Calculated properties

At the transition-state theory on r2SCAN+rVV10 level, the reaction GeH2(g) + Cl* → GeH2Cl* (insertion in a surface bond) at a surface Si atom on Cl-covered Si(110) (1.25 nm² cell) (remark: not checked against measurements; includes the strain of a crowded layer) shows a log₁₀ of the first-order rate constant for reaction from the adsorbed state, in s⁻¹, at 800 °C of 8.3 and a log₁₀ of the first-order rate constant for reaction from the adsorbed state, in s⁻¹, at 1000 °C of 8.7.
At the transition-state theory on ωB97M-V//r2SCAN+rVV10 level, the reaction O-Hf(C5H5)(NMe2)2* + iPrOH → O-Hf(C5H5)(NMe2)(OiPr)* + HNMe2 (co-reactant's ligand exchange; following O-H* + HfCp(NMe2)3 → O-Hf(C5H5)(NMe2)2* + HNMe2; the grafted Hf is bonded to one O of the surface) on hydroxylated (101) surface of α-cristobalite SiO₂, 4.9 OH nm⁻², all single silanols (1.63 nm² simulation cell) (remark: r2SCAN+rVV10 missed its lab check on barriers; a higher saddle may lie on the way; a lower path may exist) shows a log₁₀ of the first-order rate constant for reaction from the adsorbed state, in s⁻¹, at 100 °C of 2.7, a log₁₀ of the first-order rate constant for reaction from the adsorbed state, in s⁻¹, at 200 °C of 4.9, a log₁₀ of the first-order rate constant for reaction from the adsorbed state, in s⁻¹, at 300 °C of 6.3 and a log₁₀ of the first-order rate constant for reaction from the adsorbed state, in s⁻¹, at 400 °C of 7.3.
At the transition-state theory on HSE06-D3(BJ)//r2SCAN+rVV10 with a CCSD(T) cluster correction level, the reaction CH3* + H* → CH4(g) (recombinative desorption) at two neighbouring rebonded atoms at a step's foot (Ge-CH3 and Ge-H) on otherwise H-covered Si(001)-2×1 with rebonded SB steps (4.73 nm² cell) (remark: r2SCAN+rVV10 missed its lab check on barriers; a state with two lone dangling bonds may have a lower, spin-polarized form) shows a log10 of the rate constant in s⁻¹ at 400 °C of -7.3, a log10 of the rate constant in s⁻¹ at 600 °C of -2.6, a log10 of the rate constant in s⁻¹ at 800 °C of 0.4 and a log10 of the rate constant in s⁻¹ at 1000 °C of 2.4.